Computed values

compound, symmetry, case, method, remark, result
V, "Im-3m, No. 229", "N bound to a monovacancy, N in 5-fold V coordination", r²SCAN, "run without spin, though r2SCAN would give the crystal moments", Bader charge of N -1.59 e; Bader volume of N 10.4 Å³
HF adsorbed on Mo/N-terminated β-Mo2N(001), -, -, RPBE//rev-vdW-DF2, the same calculation in rev-vdW-DF2 missed its lab check on binding energies, harmonic free energy of adsorption at 10 Pa (200 °C) 0.83 eV; harmonic free energy of adsorption at 10 Pa (300 °C) 1.04 eV; harmonic free energy of adsorption at 10 Pa (400 °C) 1.25 eV
SiI adsorbed on Si-terminated ZrSi2(021) (axes c < a < b), -, -, optB88-vdW//rev-vdW-DF2, "the same calculation in rev-vdW-DF2 missed its lab check; some starts fell apart, so it may be short-lived", "formation energy (against SiH4(g), HI(g) and H2(g)) -1.67 eV"
elementary step hfac* + NH3* → H(hfac)* + NH2* over Cu(111), -, "Hhfac: hexafluoroacetylacetone (enol), hfac: hexafluoroacetylacetonate", harmonic transition-state theory on RPBE//rev-vdW-DF2, -, "log10 of the backward rate constant in s⁻¹ (300 °C, per site at unit coverages) 10.2"
the aqueous cleavage of the Si-O bond of Si(OSiH3)2(CH3)-OSiH3 (a cluster model of a low-k organosilicate) by OH⁻, -, "3 further explicit waters, etchant at 1 mol/L, associative path", DLPNO-CCSD(T)/CBS//B3LYP-D4 plus ωB97M-V/SMD solvation, this method missed its lab check, "Gibbs energy of the reactant complex relative to the separated reactants (25 °C) 45.6 kJ/mol; Gibbs energy of the first transition state relative to the separated reactants (Si-O forms, 25 °C) 64.3 kJ/mol; Gibbs energy of the intermediate relative to the separated reactants (adduct, 25 °C) 28.0 kJ/mol; Gibbs energy of the second transition state relative to the separated reactants (Si-O breaks, 25 °C) 46.2 kJ/mol; Gibbs energy of the product complex relative to the separated reactants (25 °C) -1.6 kJ/mol"
"clean Si(001)-(2×1) surface, εxx = εyy = +3.0%", -, "reaction Sn (second layer) + Si (top layer) → Sn (top layer) + Si (second layer) (direct exchange between the top two layers; the two bonded atoms swap places directly, with no adatom or vacancy to help), surface cell area 2.51 nm²", transition-state theory on rev-vdW-DF2//r2SCAN+rVV10, not checked against measurements, log10 of the rate constant of crossing the barrier in s⁻¹ (400 °C) 4.9; log10 of the rate constant of crossing the barrier in s⁻¹ (600 °C) 6.8; log10 of the rate constant of crossing the barrier in s⁻¹ (800 °C) 8.0; log10 of the rate constant of crossing the barrier in s⁻¹ (1000 °C) 8.8
interstitial Ir in amorphous HfSiO4, -, "charge state -1, EF at midgap, averaged over the lowest-energy site of each cell", HSE06 on r2SCAN geometries, not checked against measurements; a learned potential made the glass, solution energy (against a free Ir atom) -2.27 eV
monoclinic (P21/c) ZrO2 with Gd on 18.8% of the cation sites and compensating vacancies on 4.69% of the O sites, -, "stress-free, one quasi-random Zr26Gd6O61 cell", LDA, not checked against measurements, mean optical permittivity 5.06
m-HfO2, -, "Al-on-Hf substitution paired with a N-on-O substitution (Al_Hf–N_O), charge +1, spin 1/2, on the O site with 3 Hf at a mean 2.08 Å, about C1 symmetry, nucleus: O with 3 Hf at 2.05 to 2.13 Å, 2.64 Å from the atom with the most spin", HSE, "this charge is never the stable one; the sign means little, as η is near 1", quadrupole coupling eQVzz/h of ¹⁷O -0.64 MHz; field-gradient asymmetry η 0.91
isolated Cl⁰–Ta⁰ atom pair, -, "lowest state found, impact parameter b = 0, vs. Ecm", scalar-relativistic MP2, not checked against measurements, distance of closest approach (at 300 eV) 0.820 Å; distance of closest approach (at 1000 eV) 0.585 Å; distance of closest approach (at 3000 eV) 0.4155 Å
TiSi2O6 in non-crystalline form, -, "one H2 molecule, static, min.-energy site, 1 cell, d(center–nearest atom) = 2.41 Å in pristine glass, min. contact d(H···O) = 2.29 Å", r2SCAN+rVV10, a learned potential made the glass, Bader charge of the molecule 0.01 e; bond length in the molecule 0.755 Å; largest displacement of an atom of the glass 0.14 Å; strain energy of the glass 0.04 eV
H at an interstitial site in amorphous In-Zn oxide (In:Zn = 1:3 at. ratio), -, "-1 charge state, H–Zn and H–In bond lengths 1.69 and 1.88 Å, shortest H···O distance 2.46 Å", r²SCAN, a learned potential made the glass; this method's wavenumbers just missed their lab check, highest harmonic wavenumber of H 1561 cm-1; Bader charge of H -0.44 e